At the r2SCAN+rVV10 level, the reaction O-H* + HfCp(OMe)3 → O-Hf(C5H5)(OMe)2* + MeOH (HfCp(OMe)3 = (cyclopentadienyl)trimethoxohafnium) at a full inhibitor layer of (dimethylamino)trimethylsilane (bound by SiMe3(NMe2) + H* → SiC3H9* + C2H7N; 2.5 per nm²) on amorphous HfO2 with 6.7×10¹⁴ OH/cm² (1.19 nm² periodic slab model) (remark: one patch of a glass that a learned potential made) shows a Bader charge on the reacting H atom in the transition state of 0.64 e and a Bader charge on the reacting Hf atom in the transition state of 2.53 e. At the transition-state theory on rev-vdW-DF2//r2SCAN+rVV10 level, (1-ethyl-1,4-cyclohexadiene)(ethylbenzene)ruthenium adsorbed on a full inhibitor layer of 3-hexyne (bound by hexyne → C6H9* + ½ H2; 2.7 per nm²), less one molecule per cell, on clean Cu(111) surface (1.48 nm² periodic slab model) (remark: not checked against measurements; with estimated vibrations) shows an activation energy for molecular desorption from the Arrhenius equation at 250 °C of 0.80 eV, a log10 of the molecular desorption rate constant in s⁻¹ at 150 °C of 9.5, a log10 of the molecular desorption rate constant in s⁻¹ at 250 °C of 11.3 and a log10 of the molecular desorption rate constant in s⁻¹ at 350 °C of 12.6. According to RPBE//r2SCAN+rVV10, MoO2Cl2 adsorbed on TiN(111) surface with 1 ML of F at the lattice positions of the next N layer (0.93 nm² periodic slab model) (remark: not checked against measurements; includes a rearrangement of the surface) has an adsorption energy of the intact molecule, negative when bound of 1.14 eV. At the ωB97M-V//r2SCAN+rVV10 level, the reaction Ru(tmm)(CO)3 → Ru(tmm)(CO)2* + CO (Ru(tmm)(CO)3 = tricarbonyl(trimethylenemethane)ruthenium) at a full inhibitor layer of octylphosphonic acid (bound by OctPO3H2 + OH* → PC8H18O3* + H2O; 4.1 per nm²), less one molecule per cell, on amorphous SiO2 with 4.1×10¹⁴ OH/cm² (1.45 nm² periodic slab model) (remark: not checked against measurements; one patch of a glass that a learned potential made; the reference layer relaxed to a lower form; the slab has a lower form) shows a reaction energy to the adsorbed products, relative to the separated reactants of 1.37 eV. According to transition-state theory on r2SCAN+rVV10, the reaction C6H17N2Si* → CH2* + C5H15N2Si* at a full inhibitor layer of bis(dimethylamino)dimethylsilane (bound by SiMe2(NMe2)2 → SiC6H17N2* + ½ H2; 1.9 per nm²) on bare Ru(0001) (1.57 nm² cell) (remark: this method missed its lab check on layers' densities and losses; faster ways of decomposing weren't searched; the product can fall back, so it assumes a further step that takes 1 s; the products may lie far above their lowest places; with estimated vibrations) has a log10 of the net rate per site in s⁻¹ at 150 °C, ignoring competing reactions of 6.0, a log10 of the net rate per site in s⁻¹ at 250 °C, ignoring competing reactions of 4.8, a log10 of the net rate per site in s⁻¹ at 350 °C, ignoring competing reactions of 3.9 and a log10 of the net rate per site in s⁻¹ at 450 °C, ignoring competing reactions of 3.3. According to transition-state theory on rev-vdW-DF2//r2SCAN+rVV10, the reaction Hf(NMe2)4 → Hf(NMe2)3* + NMe2* (Hf(NMe2)4 = tetrakis(dimethylamido)hafnium) at a full inhibitor layer of (tert-butyl)(dimethylamino)dimethylsilane (bound by SiMe2(tBu)(NMe2) → SiC8H20N* + ½ H2; 2.0 per nm²) on clean W(110) surface (surface cell area 1.48 nm², p = 10 Pa) (remark: not checked against measurements; a higher saddle may lie on the way; the inhibitors move aside, over an unknown barrier; with estimated vibrations) has a base-10 logarithm of the unimolecular rate constant from the adsorbed state in s⁻¹ at 250 °C of -23.9.